Simulation summary

* otherwise H-covered Si(110), reaction SiH3Cl(g) → SiH3* + Cl* (dissociative adsorption) at two top atoms that surface each other across a trough (bare Si and bare Si), 1.25 nm² cell: r²SCAN+rVV10 (remark: not checked against measurements) energy of adsorption before reaction, with negative values for bound states -0.24 eV, energy of the product relative to the separated reactants -2.34 eV
* Si–O bond scission by the OH⁻ ion in water for the SiH2(OSiH3)–OSiH3 cluster model of hydrogen silsesquioxane (HSQ), explicit solvation by 3 further H2O, 1 mol dm⁻³ etchant, by an associative mechanism: r²SCAN-D4/SMD//B3LYP-D4 (remark: this method missed its lab check) ΔGRC relative to isolated reactants (T = 25 °C) 36.5 kJ mol⁻¹, free energy of TS1 (Si–O formation with H transfer) relative to the isolated reactants at 25 °C 35.6 kJ mol⁻¹, G_rel of the intermediate (adduct, 25 °C, separated reactants as reference) -1.9 kJ mol⁻¹, G(TS2) − G(separated reactants) for the Si–O bond-breaking step at 25 °C 12.3 kJ mol⁻¹, Gibbs free energy of the product complex relative to the separated reactants at 25 °C -14.1 kJ mol⁻¹
* m-HfO2(-111) surface with mixed hydroxylation, 2.3 bridging and 2.3 terminal OH per nm², reaction O-SiMe2(NMe2)* + H2O → O-SiMe2(OH)* + HNMe2 (co-reactant's ligand exchange; following O-H* + SiMe2(NMe2)2 → O-SiMe2(NMe2)* + HNMe2; the grafted Si is bonded to one O of the surface), 1.31 nm² surface cell: HSE06-D3(BJ)//r²SCAN+rVV10 (remark: not checked against measurements) energy of adsorption before reaction, with negative values for bound states -1.22 eV, energy change on going from the separated reactants to the separated products 0.41 eV, E_rxn at the most stable site found (separated products vs. separated reactants) -0.54 eV, product-complex energy relative to the separated reactants (products adsorbed, not yet desorbed) -1.10 eV, product desorption energy 1.51 eV
* decomposition of surface-bound MoF6 to surface-bound MoF5 and fluorine adatom on Mo(111): harmonic transition-state theory on RPBE//rev-vdW-DF2 (remark: the saddle is mainly another motion than the bond's breaking) log10 k_fwd (s⁻¹) at 200 °C 7.5, log10 k_fwd (s⁻¹) at 300 °C 8.2, log10 k_fwd (s⁻¹) at 400 °C 8.6, log10 of the reverse rate constant in s⁻¹ at 300 °C, per site at unit coverages -4.9, log10 of the reactive sticking probability at 300 °C 0.0
* water-solvated [Zn(NO3)(OH)(H2O)3] complex, distorted octahedral, singlet, ligand bound by 2 O; ligand, in any protonation state: nitrate: B3LYP-D4/C-PCM with no outer waters minimum bond distance r(Zn–O_lig) 2.283 Å, longest bond length from Zn to the ligand's O 2.292 Å, bond distance between zinc and the hydroxyl oxygen 1.924 Å, shortest bond distance between zinc and an aqua ligand 2.127 Å, largest Zn–Ow bond distance 2.177 Å
* α-quartz SiO2 (P3_221, No. 154), pair made of an aluminum substitutional on silicon and a carbon substitutional on oxygen (Al_Si–C_O), charge +1, C1 symmetry, local vibrational mode: the only one, mainly a stretch of O-C: r2SCAN meta-GGA mode kinetic energy fraction on the defect C 0.58, fractional contribution to the kinetic energy of the mode from one oxygen atom located 1.29 Å from the defect carbon 0.39, inclination to the c axis of the motion of the carbon atom in the defect 35 degrees
* alpha-GaN, native nitrogen interstitial (N_i), total magnetic moment 1 μB for q = 0 and 0 μB for q = -1: DD-r²SCAN (remark: such values missed their lab check) emission bandwidth at 0 K for hole capture by a center of charge -1 0.48 eV
* cubic BAs, germanium substitutional on arsenic (Ge_As), net charge -1 e: HSE06 hybrid DFT on-site IFC of Ge (isotropic) 19.6 eV/Å²
* Al/Rh-terminated (110) face of RhAl with one nickel atom substituted at a top-layer aluminum site: RPBE on rescaled rev-vdW-DF2 geometries (remark: the same calculation in rev-vdW-DF2 missed its lab check on pure metals) substitutional incorporation energy of Ni from its ferromagnetic elemental solid, with the displaced Al placed in solid Al 2.11 eV, energy change on moving the impurity to this site from an equivalent site 4.3 Å below the surface 0.01 eV
* adatom of carbon on the (111)-oriented palladium surface, 1.7 × 10¹⁴ C atoms/cm², lowest-energy position: BEEF-vdW on rescaled rev-vdW-DF2 geometries (remark: the same calculation in rev-vdW-DF2 missed its lab check on pure metals) E_ads = E(slab + C) − E(slab) − [E(CH4, gas) − 2 E(H2, gas)] 2.00 eV
* gaseous SnEt2Cl2⁺, doublet, cation of: dichlorodiethyltin: ωB97X-D3(BJ) highest Hirshfeld spin population on one ethyl ligand 0.67, Hirshfeld spin population per Cl atom 0.04
* am-InGaZnO4, O atom (neighbours Zn at 1.93 Å (which has 4 O), In at 2.13 Å (5 O), In at 2.13 Å (5 O), Zn at 2.40 Å (6 O); 2.49 Å from the defect) at an O vacancy holding two H (charge +1; as two H on metals; the missing O was bonded to 1 Ga and 3 Zn; nearest metals Zn at 1.8 Å, Zn at 1.9 Å, Zn at 2.6 Å, Ga at 3.1 Å and In at 3.4 Å): LAK on r²SCAN geometries (remark: a learned potential made the glass; the structure isn't a minimum in HSE06; this form is never the stable one in HSE06) contact hyperfine parameter for O-17 -26.1 MHz, smallest-magnitude principal value of the ¹⁷O hyperfine tensor -8.4 MHz, ¹⁷O HFC tensor principal value of intermediate magnitude -8.7 MHz, ¹⁷O hyperfine principal value (largest in magnitude) -61.2 MHz